Computed values

We ran optB86b-vdW on the (20-1) surface of Ta2Te3 (C2/m) and found that its surface energy is 0.20 J/m².

When interstitial H in Ba₂TiO₄ (P2₁/c, No. 14) is calculated with the study of a defect (r²SCAN, against HSE06's band edges), the defect's formation energy in mid-gap, under the growth that favours it is 0.71 eV.

We ran HSEsol on KSr7V4O16TeI (P1) and found that its volume is 18.2 Å³ per atom.

We ran r²SCAN+rVV10 on orthorhombic DyAlO₃ and found that its mean electron effective mass is 1.72 electron masses.

When Ba₅Bi₃ (P6₃/mcm, No. 193) is calculated with r²SCAN+rVV10, the volume is 44.1 Å³ per atom.

We ran HSE06 on MgNi₂O₄ (I4₁/amd, No. 141) (remark: the magnetic order is undecided) and found that its net magnetic moment is 0.29 μB per atom.

We ran r2SCAN on CsHf2N3 (I4/mmm) and found that its density is 9.16 g/cm³ and its cohesive energy is 6.06 eV/atom.

When LuZr12C8O8 (R-3m) is calculated with r2SCAN, the volume is 13.8 Å³ per atom.

When WSi (P2₁3, No. 198) is calculated with r2SCAN, the shear modulus is 143 GPa and the Young's modulus is 359 GPa.

We ran r2SCAN on MgHf₃Zn₂Al₁₈ (Pmm2, No. 25) and found that its volume is 16.4 Å³ per atom.

When Fe2Co3Ga (P-3m1) is calculated with r2SCAN, the volume is 11.4 Å³ per atom.

We ran r2SCAN on Zr₄Pt₂C₃ (P3̄m1, No. 164) and found that its shear modulus is 81 GPa and its Young's modulus is 212 GPa.

We ran r²SCAN+rVV10 on the (0001) surface of Na2Y2BiTe2 (P-3m1) and found that its work function is 2.62 eV.

When MgSc₂Te₄ (R3̄m, No. 166) is calculated with r²SCAN+rVV10, the volume is 28.9 Å³ per atom.

We ran r2SCAN on TbThPd (P42/mcm) and found that its bulk modulus is 75 GPa.

We ran r2SCAN on Ca₇AgZn₈O₁₆(012) surface (Pm, No. 6) and found that its surface energy is 1.07 J/m².

We ran r2SCAN on CoPt₅P (P4/mmm, No. 123) and found that its net magnetic moment is 0.00 μB per atom.

When IrPd3Al2Bi (P4/nmm) is calculated with PBEsol, the bulk modulus is 155 GPa.

We ran r2SCAN on cubic In₂Ge₂O₇ and found that its formation energy is -1.84 eV per atom.

When SrCu₂O₄ (I4₁/amd, No. 141) is calculated with HSE06, the formation energy is -1.23 eV per atom.

We ran r2SCAN on Ti₂TaSiB₂ (Cmcm, No. 63) and found that its shear modulus is 167 GPa and its Young's modulus is 399 GPa.

When KNi2AlO6 (Cmcm) is calculated with r²SCAN+U, the theoretical band gap is 2.18 eV.

We ran PBEsol on Y5Sn4 (Pnma) and found that its volume is 27.2 Å³ per atom.

When Rb₂MnTeO₆ (P3̄m1, No. 164) is calculated with r²SCAN+U, the shear modulus is 16 GPa and the Young's modulus is 42 GPa.

When Mg₂SnI₆(112̄0) surface (R3m, No. 160) is calculated with r²SCAN+rVV10, the surface energy is 0.26 J/m².

When the (111) surface of TiGe2 (Cmcm) is calculated with PBEsol, the work function is 4.47 eV.

When Y₂CoCuGa₂ (Pmc2₁, No. 26) is calculated with r2SCAN, the formation energy is -0.51 eV per atom.

When Ni₁₂Au₇Ga₄ (C2/m, No. 12) is calculated with r2SCAN (remark: the magnetic order is undecided), the largest atomic moment is 0.42 μB, the magnetisation is 0.14 T, the size of the spin polarisation at Fermi level is 40 % and the lead of parallel spins over the best other order is 0.0 meV per magnetic atom.

We ran r²SCAN+rVV10 on Na2LuBiTe4 (P2/m) and found that its shear modulus is 21 GPa and its Young's modulus is 53 GPa.

When Mg₁₂Pt₉Zn₄ (R3̄m, No. 166) is calculated with r2SCAN, the density is 9.03 g/cm³, the energy above competing phases is 94 meV/atom, the cohesive energy is 3.75 eV/atom and the states at Fermi level is 0.31 per eV per atom.

We ran r2SCAN on Mn₈Sn₅ (Pnma, No. 62) and found that its volume is 18.4 Å³ per atom.

Experiment gives C (diamond, Fd-3m) a formation enthalpy of 1.896 kJ/mol (298 K). When rhombohedral C60 polymer (C) (R-3m) is calculated with HSE06+D3, the formation energy is 0.43 eV per atom.